When K2NaNpO4 (space group P2/m) is calculated with DFT (r2SCAN), the magnitude of the Np spin magnetic moment with spin-orbit coupling is 1.62 μB and the total spin moment M$_{spin}$ with spin–orbit coupling (SOC) is 1.90 μB per formula unit. When Pd$_{4}$Pt$_{5}$ (space group Immm, orthorhombic) is calculated with DFT (r2SCAN), the magnitude of the Pd spin magnetic moment with spin-orbit coupling is 0.12 μB, the magnitude of the Pt spin magnetic moment with spin-orbit coupling is 0.10 μB and the total spin moment M$_{spin}$ with spin–orbit coupling (SOC) is 0.96 μB per formula unit. We ran DFT (r2SCAN) on HfFeNi$_{4}$ (space group F$\bar{4}$3m, cubic) and found that its magnitude of the Hf spin magnetic moment with spin-orbit coupling is 0.18 μB, its magnitude of the Fe spin magnetic moment with spin-orbit coupling is 3.24 μB, its magnitude of the Ni spin magnetic moment with spin-orbit coupling is 0.43 μB and its total spin moment M$_{spin}$ with spin–orbit coupling (SOC) is 4.22 μB per formula unit. We ran r²SCAN+U+rVV10 on K$_{2}$TlCrCl$_{8}$ (space group P2/m, monoclinic) and found that its magnitude of the Cr spin magnetic moment with spin-orbit coupling is 2.71 μB and its total spin moment M$_{spin}$ with spin–orbit coupling (SOC) is 3.00 μB per formula unit. When BaRhNp$_{2}$S$_{4}$ (space group Cmcm, orthorhombic) is calculated with DFT (r2SCAN), the magnitude of the Np spin magnetic moment with spin-orbit coupling is 3.38 μB. When NiRuPt$_{2}$ (space group Pmmm, orthorhombic) is calculated with DFT (r2SCAN), the magnitude of the Ni spin magnetic moment with spin-orbit coupling is 0.80 μB and the magnitude of the Ru spin magnetic moment with spin-orbit coupling is 0.92 μB. We ran DFT (r2SCAN) on VMnNiIr (space group Pmmm) and found that its magnitude of the V spin magnetic moment with spin-orbit coupling is 1.30 μB, its magnitude of the Mn spin magnetic moment with spin-orbit coupling is 3.32 μB, its magnitude of the Ni spin magnetic moment with spin-orbit coupling is 0.31 μB, its magnitude of the Ir spin magnetic moment with spin-orbit coupling is 0.22 μB and its total spin moment M$_{spin}$ with spin–orbit coupling (SOC) is 2.40 μB per formula unit. When Ac$_{2}$MgCrO$_{6}$ (space group P2$_{1}$/c, monoclinic) is calculated with r²SCAN+U, the magnitude of the Cr spin magnetic moment with spin-orbit coupling is 1.67 μB and the total spin moment M$_{spin}$ with spin–orbit coupling (SOC) is 2.00 μB per formula unit. We ran DFT (r2SCAN) on RbSr$_{2}$PuO$_{5}$ (space group Immm, orthorhombic) and found that its magnitude of the Pu spin magnetic moment with spin-orbit coupling is 2.61 μB. When EuPd2Bi2 (space group P4/nmm) is calculated with r²SCAN+rVV10, the magnitude of the Eu spin magnetic moment with spin-orbit coupling is 6.85 μB. When Fe$_{4}$Ni$_{7}$Pt (space group P$\bar{1}$, triclinic) is calculated with DFT (r2SCAN), the magnitude of the Fe spin magnetic moment with spin-orbit coupling is 3.07 μB, the magnitude of the Ni spin magnetic moment with spin-orbit coupling is 0.79 μB, the magnitude of the Pt spin magnetic moment with spin-orbit coupling is 0.37 μB and the total spin moment M$_{spin}$ with spin–orbit coupling (SOC) is 17.27 μB per formula unit. When NaCd$_{2}$PuO$_{6}$ (space group R3, rhombohedral) is calculated with r²SCAN+U, the magnitude of the Pu spin magnetic moment with spin-orbit coupling is 1.18 μB and the total spin moment M$_{spin}$ with spin–orbit coupling (SOC) is 0.97 μB per formula unit. When Cs3TlPu2Cl9 (space group C2/m) is calculated with r²SCAN+U, the magnitude of the Pu spin magnetic moment with spin-orbit coupling is 4.91 μB and the total spin moment M$_{spin}$ with spin–orbit coupling (SOC) is 10.71 μB per formula unit. We ran DFT (r2SCAN) on Ta5W4Fe (space group P4/mmm) and found that its magnitude of the Fe spin magnetic moment with spin-orbit coupling is 1.75 μB. We ran DFT (r2SCAN) on Ba$_{2}$SrNp$_{3}$N$_{8}$ (space group R3m, rhombohedral) and found that its magnitude of the Np spin magnetic moment with spin-orbit coupling is 1.00 μB and its total spin moment M$_{spin}$ with spin–orbit coupling (SOC) is 0.92 μB per formula unit. When CrFe$_{2}$Ir (space group I$\bar{4}$m2, tetragonal) is calculated with DFT (r2SCAN), the magnitude of the Cr spin magnetic moment with spin-orbit coupling is 2.78 μB, the magnitude of the Fe spin magnetic moment with spin-orbit coupling is 2.96 μB, the magnitude of the Ir spin magnetic moment with spin-orbit coupling is 0.42 μB and the total spin moment M$_{spin}$ with spin–orbit coupling (SOC) is 3.17 μB per formula unit.